Simulation summary

Q: What does SevenNet-0 (machine-learned potential) give for rhombohedral CoNi4Si10 (#166)?
A: The C44 is 16.69 GPa, the Poisson's ratio (Hill) is 0.435, the longitudinal wave speed cL in a polycrystal is 6.076 km/s, the polycrystalline shear wave velocity is 2.054 km/s and the Debye temperature derived from elastic moduli is 293.8 K.

Task: estimate the PET-OMat-S (machine-learned potential) result for trigonal ordered In0.5Sc0.5N (#156).
Answer: C44 48.79 GPa

Q: What does GFN1-xTB (tight binding) give for Ga4P2AsSb (I-4)?
A: The C44 is 40.99 GPa, the Poisson's ratio (Hill) is 0.284, the empirical Vickers hardness estimate is 4.784 GPa, the longitudinal wave speed cL in a polycrystal is 4.780 km/s, the polycrystalline shear wave velocity is 2.624 km/s and the Debye temperature derived from elastic moduli is 300.9 K.

Q: What does PET-MAD-S 1.6+D3(BJ) (machine-learned potential) give for rhombohedral ordered CdSe0.5Te0.5 (#160)?
A: The C44 is 12.36 GPa, the Poisson's ratio (Hill) is 0.356, the longitudinal wave speed cL in a polycrystal is 3.309 km/s, the polycrystalline shear wave velocity is 1.565 km/s and the Debye temperature derived from elastic moduli is 166.1 K.

Task: estimate the MACE-MPA-0 (machine-learned potential) result for Li4Ag2ZnSi (R3m).
Answer: C44 21.03 GPa, Poisson's ratio (Hill) 0.278, longitudinal wave speed cL in a polycrystal 4.251 km/s, polycrystalline shear wave velocity 2.356 km/s and Debye temperature derived from elastic moduli 315.7 K

Q: What does PET-OMat-S (machine-learned potential) give for trigonal Si6Ge5Sn (#156)?
A: The C44 is 40.40 GPa.

Q: What does EAM (force field) give for tetragonal PtAg2Cu3 (#99) (remark: doubtful: it relaxed to a cell whose proportions differ from the given one's by over 8%)?
A: The C44 is 57.79 GPa.

Q: What does SevenNet-0 (machine-learned potential) give for KZnBi (P4/nmm)?
A: The C44 is 6.69 GPa, the Poisson's ratio (Hill) is 0.322, the longitudinal wave speed cL in a polycrystal is 2.342 km/s, the polycrystalline shear wave velocity is 1.199 km/s and the Debye temperature derived from elastic moduli is 125.3 K.

Q: What does vdW-DF give for trigonal lithium niobate?
A: The C44 is 37.57 GPa, the Poisson's ratio (Hill) is 0.291, the longitudinal wave speed cL in a polycrystal is 6.140 km/s, the polycrystalline shear wave velocity is 3.333 km/s and the Debye temperature derived from elastic moduli is 493.8 K.
Measurements on LiNbO3 (R3c) find a C44 of 60.523 GPa (single crystal, constant electric field, ultrasonic), a Poisson's ratio of 0.258 (trigonal, single crystal, 293 K, Hill average of single-crystal constants, adiabatic, resonance), a longitudinal speed of sound of 7.4 km/s, a transverse speed of sound of 3.777 km/s (trigonal, single crystal, 293 K, Hill average of single-crystal constants, adiabatic, resonance) and a Debye temperature of 583 K (4 to 10 K, calorimetric, niobium-rich crystal, heat capacity).

Q: What does PET-OMat-S (machine-learned potential) give for rhombohedral Pt3RhAl4 (#146)?
A: The C44 is 74.79 GPa, the Poisson's ratio (Hill) is 0.321, the longitudinal wave speed cL in a polycrystal is 4.990 km/s, the polycrystalline shear wave velocity is 2.563 km/s and the Debye temperature derived from elastic moduli is 349.8 K.

Task: estimate the PET-OMat-S (machine-learned potential) result for Ni3Pb2 (R-3m).
Answer: C44 34.52 GPa, Poisson's ratio (Hill) 0.329, longitudinal wave speed cL in a polycrystal 3.513 km/s, polycrystalline shear wave velocity 1.773 km/s and Debye temperature derived from elastic moduli 229.9 K

Q: What does MACE-MPA-0 (machine-learned potential) give for tetragonal Th2Pd (#140)?
A: The C44 is 30.78 GPa, the Poisson's ratio (Hill) is 0.356, the longitudinal wave speed cL in a polycrystal is 3.115 km/s, the polycrystalline shear wave velocity is 1.473 km/s and the Debye temperature derived from elastic moduli is 165.5 K.